ωB97X-D3(BJ) run on gas-phase abstraction Al(N(CH3)2)3 + OH → Al(CH3NCH2)(N(CH3)2)2 + H2O finished: Hirshfeld charge on the Al in the first product = 0.59 e, O-H distance (new bond in the second product) = 0.96 Å, O-H Mayer bond order (new bond in the second product) = 1.00, Hirshfeld charge on the O in the second product = -0.33 e
ωB97X-D3(BJ) run on the gas-phase abstraction AlH(CH3)2 + Cl → Al(CH3)2 + HCl finished: Hirshfeld charge on the Al in the first product = 0.37 e, Cl-H distance (new bond in the second product) = 1.28 Å, Cl-H Mayer bond order (new bond in the second product) = 0.99, Hirshfeld charge on the Cl in the second product = -0.13 e
ωB97X-D3(BJ) run on gas-phase reaction between AlCl3 and SiCl3 yielding AlCl2 and SiCl4 by abstraction finished: Hirshfeld charge on the Al in the first product = 0.41 e, Si-Cl distance (new bond in the second product) = 2.02 Å, Si-Cl Mayer bond order (new bond in the second product) = 1.25, Hirshfeld charge on the Si in the second product = 0.34 e
ωB97X-D3(BJ) run on the gas-phase abstraction Al(CH3)2Cl + OH → Al(CH2)(CH3)Cl + H2O finished: Hirshfeld charge on the Al in the first product = 0.55 e, O-H distance (new bond in the second product) = 0.96 Å, O-H Mayer bond order (new bond in the second product) = 1.00, Hirshfeld charge on the O in the second product = -0.33 e